Calculated properties

tetragonal CsAuCl3 in P-42_1c, #114 by r2SCAN with spin-orbit coupling → spin splitting at the valence edge in r2SCAN 0.000 meV, spin splitting at the conduction edge in r2SCAN 5 meV, Rashba coefficient of the conduction edge in r2SCAN 0.07 eV Å, share of the conduction edge's spins on one axis in r2SCAN 50 %, overall share of the conduction edge's spins on one axis in r2SCAN 50 %